Calculated properties

At the HSE06-D3(BJ)//r²SCAN+rVV10 level, the etch step (*Si)SiBr3 + Br(g) → *Si• + SiBr4(g) (Br• breaking the last Si-Si back bond; once the site has reacted with 2 HBr) on Si(111):H with one H per top Si (1.15 nm² surface cell) (remark: this method missed its lab check on barriers; its electronic state is in doubt; semilocal DFT tends to lower or remove radicals' barriers; the path was followed in a higher electronic state; without the halogen atom's spin-orbit coupling) shows an energy of the transition state relative to the isolated reactants of 0.50 eV.
At the r²SCAN+rVV10 level, a surface Zn atom (bonded to 3 O, and to O of the adsorbate; 1.3 Å below the adsorbate-free surface's top heavy atom) beside the adsorbed product of the step O-ZnEt* + OH → O-Zn(OH)* + Et (earlier: ZnEt2 binds at O-H and loses Et as C2H6) on hydroxylated wurtzite ZnO(0001), with 5.6 bridging OH per nm² (coverage 0.92 per nm²) (remark: the slab has an unscreened polarization field; the product may have lower forms) shows a smallest bond length d(Zn–O) of 1.96 Å, a longest Zn–O bond length of 1.99 Å and a Zn–O bond length to the adsorbate of 2.02 Å.
At the r2SCAN level, titanium diffusion by exchange with a vacancy in orthorhombic Mo2C (space group Pbcn) (Mo-site substitution plus Mo vacancy, a < c < b cell convention) (remark: not checked against measurements) shows an E_b(solute–vacancy), with E_b > 0 for attraction of 0.01 eV.
According to r2SCAN, nitrogen substituting for oxygen together with added hydrogen near the amorphous Al2O3/amorphous InGa3Zn2O8 interface (within non-crystalline InGa3Zn2O8, 2.5 Å from interface no. 1) (remark: one site in one model; includes a wider rearrangement of the stack; an unsure charge correction; the passivant doesn't stay bonded at the defect; not checked against measurements) has a binding energy of H relative to interstitial H at 5.5 Å into the amorphous InGa3Zn2O8, positive for bound, E_F at the a-InGa3Zn2O8 VBM of -0.16 eV and a binding energy versus interstitial H 5.5 Å into amorphous InGa3Zn2O8, positive if bound, E_F at the center of the a-InGa3Zn2O8 band gap of -0.16 eV.
At the r²SCAN + Kubo-Greenwood on PBEsol geometries level, Nb randomly substituted for Ta in cubic Ta (space group Im-3m) (concentration of 12.0 per 100 host sites, no thermal vibrations, isotropic average) (remark: spin-orbit coupling, which is left out, would probably raise it) shows an electrical resistivity in the T → 0 limit of 1.8 μΩ cm and a ρ_res/c (c = defect concentration) of 0.15 μΩ cm per % of sites.
At the ωB97M-V//r²SCAN+rVV10 level, octafluorocyclobutane adsorbed on chlorinated monoclinic HfO2(-111), with 2.3 terminal Cl and 6.9 bridging Cl per nm² (molecular adsorption, coverage 0.76 nm⁻²) (remark: not checked against measurements) shows an adsorbate binding energy E_b (more negative = stronger binding) of -0.38 eV.
According to r2SCAN, Re-for-Ta substitution in amorphous TaB2 (mean of the per-site values) (remark: not checked against measurements; a learned potential made the glass) has an energy of substitution with Re and Ta chemical potentials taken from the bulk elements of 1.51 eV.
According to rev-vdW-DF2 on r²SCAN+rVV10 geometries, the reaction Te-O + NH3 → Te-NH2 + H-O of one molecule with one Te-O bond in TeO2 glass (at one 1.84 Å bond picked for a low transition state, with the attacked Te bonded to 4 O, and the leaving O to 1 Te) (remark: the same calculation in r2SCAN+rVV10 missed its lab check on reaction energies; a learned potential made the glass; the attacked bond doesn't fully break) has a ΔE_r with respect to the isolated gas molecule and the empty glass host (exothermic if < 0) of 0.58 eV.